DFT results

crystal	case	functional	remark	result
Ge(100)-(2×1):H with one H per dimer atom	etch step (*Ge)2(*GeH)GeH + HF(g) → (*Ge)(*GeH)GeHF + *GeH (HF breaking the Ge-Ge back bond), 1.28 nm² surface cell	HSE06-D3(BJ)//r2SCAN+rVV10 with a ωB97M-V cluster correction	r2SCAN+rVV10 missed its lab check on barriers	ΔE‡ relative to the adsorbed reactants 1.90 eV; ΔETS vs. isolated reactants 1.70 eV; reverse barrier 1.30 eV
amorphous SiO₂ with 4.1 × 10¹⁴ Si-CH₃ groups/cm²	etch step (*O)3Si(CH3) + HF(g) + HF(g) → (*O)2SiF(CH3) + *OH + HF(g) (HF breaking the Si-O back bond, with a second HF as the proton's relay), surface Si with pre-reaction bonds to O of 1.61, 1.64 and 1.66 Å and to C of 1.84 Å, of which the 1.66 Å one breaks, lateral cell area 1.45 nm²	RPBE//r2SCAN+rVV10	r2SCAN+rVV10 missed its lab check on barriers; may include the release of crowding strain; one patch of a glass that a learned potential made; one site of one small amorphous model	ΔE‡ relative to the adsorbed reactants 1.25 eV; ΔETS vs. isolated reactants 0.87 eV; reverse barrier from the adsorbed products 2.65 eV
H-terminated Si(110) except at the reaction site	reaction Br* + H* → HBr(g) (recombinative desorption) at two bonded surface atoms (Si-Br and Si-H), 1.25 nm² surface cell	HSE06-D3(BJ)//r2SCAN+rVV10	r2SCAN+rVV10 missed its lab check on barriers; the saddle may be that of another motion	E_act 2.83 eV; reverse barrier from the adsorbed products 0.06 eV; overall activation energy, largest rise from any state to a later one, with desorption included 3.17 eV
H-terminated Si(110) except at the reaction site	reaction I* + H* → HI(g) (recombinative desorption) at two bonded surface atoms (Ge-I and Ge-H), 1.25 nm² surface cell	RPBE//r2SCAN+rVV10	r2SCAN+rVV10 missed its lab check on barriers	E_act 1.74 eV; reverse barrier from the adsorbed products 0.03 eV; overall activation energy, largest rise from any state to a later one, with desorption included 1.74 eV
a-Si₃N₄ with an areal density of 4.3 per nm² for NH₂ and 4.3 per nm² for NH	reaction NH2* + PhSH → SPh* + NH3 (PhSH = benzenethiol), 1.16 nm² supercell	optB88-vdW//r2SCAN+rVV10	r2SCAN+rVV10 missed its lab check on barriers; a lower path may exist; its edge-sharing tetrahedra may be unusually reactive; one patch of a glass that a learned potential made; the slab has a lower form	transition-state energy relative to the adsorbed state 0.95 eV; saddle-point energy relative to the isolated reactants 0.04 eV
W(110) with 8.0 F per nm² on its terrace	etch step *WF4 + *F → WF5(g) (the W is an adatom, and takes F from the terrace), 1.13 nm² cell	RPBE//r2SCAN+rVV10	not checked against measurements; a higher saddle may lie on the way	E_act 0.81 eV; reverse barrier from the adsorbed products 0.21 eV
amorphous HfO₂ with 6.7 OH groups per square nanometer	reaction O-H* + Ti(OiPr)4 → O-Ti(OiPr)3* + iPrOH (first ligand exchange), 1.19 nm² surface cell	rev-vdW-DF2//r2SCAN+rVV10	r2SCAN+rVV10 missed its lab check on barriers; crowded by its periodic images; one patch of a glass that a learned potential made	forward reaction barrier from the adsorbed state 0.38 eV; energy of the transition state above the separated reactants -1.72 eV; reverse barrier from the adsorbed products 0.20 eV